Calculated properties

SevenNet-l3i5 (machine-learned potential) run on tetragonal Ag2RhZr (space group I4/mmm, no. 139) finished: lowest q = 0 optical phonon frequency ν_opt (minus sign if imaginary) = 40.90 1/cm
SOGGA run on tetragonal AsBSi2 (space group I-42d, no. 122), +1% biaxial strain in the (100) plane finished: lowest q = 0 optical phonon frequency ν_opt (minus sign if imaginary) = 140.2 1/cm
optB86b-vdW run on tetragonal B4BiP2Sb (space group P-4m2, no. 115) finished: lowest q = 0 optical phonon frequency ν_opt (minus sign if imaginary) = 87.01 1/cm
hybrid DFT (HSE06) run on orthorhombic AgLiRh4 (space group Pmmm, no. 47), +2.4% shear strain between [010] and [001] finished: lowest q = 0 optical phonon frequency ν_opt (minus sign if imaginary) = 74.71 1/cm
PET-MAD-S 1.6+D3(BJ) (machine-learned potential) run on monoclinic Mg2N3V (space group C2/c, no. 15) finished: lowest q = 0 optical phonon frequency ν_opt (minus sign if imaginary) = -130.9 1/cm
SevenNet-0 (machine-learned potential) run on orthorhombic Au5Mo (space group Cmmm, no. 65) (remark: not the ground state) finished: lowest q = 0 optical phonon frequency ν_opt (minus sign if imaginary) = 26.99 1/cm
DFT-PBEsol run on rhombohedral SeZn (space group R3m, no. 160) finished: lowest q = 0 optical phonon frequency ν_opt (minus sign if imaginary) = 35.87 1/cm, average κL at 300 K = 15.00 W/m·K, lattice thermal conductivity perpendicular to the c axis at 300 K = 15.29 W/m·K, isotropic average of the lattice thermal conductivity tensor at 300 K in the absence of isotopic disorder = 15.67 W/m·K; vs experiment: SeZn (F-43m): thermal conductivity 18 W/(m K) (300 K, CVD material); SeZn (cubic, F-43m): thermal conductivity 18 W/(m K) (single crystal)
DFT (r2SCAN) run on NiSi2 (space group Fm-3m), -1.5% biaxial strain in the (110) plane finished: lowest q = 0 optical phonon frequency ν_opt (minus sign if imaginary) = 315.3 1/cm, λep = 0.269, electron mean free path at 300 K = 14.30 nm
DFT (r2SCAN) run on orthorhombic AlGa3NSb3 (space group Pmm2, no. 25) finished: lowest q = 0 optical phonon frequency ν_opt (minus sign if imaginary) = 52.22 1/cm
DFT-PBEsol run on CaYTeSe (space group R3m) finished: lowest q = 0 optical phonon frequency ν_opt (minus sign if imaginary) = 123.6 1/cm, ρab (phonon-limited, 300 K) = 30.79 μΩ·cm, phonon-limited resistivity along the c axis at 300 K = 47.99 μΩ·cm, λep = 0.384, electron mean free path at 300 K = 6.036 nm
Stillinger-Weber (force field) run on rhombohedral HgSTe4Zn4 (space group R3m, no. 160), +1% uniaxial strain along [1-100] finished: lowest q = 0 optical phonon frequency ν_opt (minus sign if imaginary) = 30.28 1/cm
MACE-MPA-0 (machine-learned potential) run on cubic BiNb6Sn (space group Pm-3, no. 200) finished: lowest q = 0 optical phonon frequency ν_opt (minus sign if imaginary) = 84.46 1/cm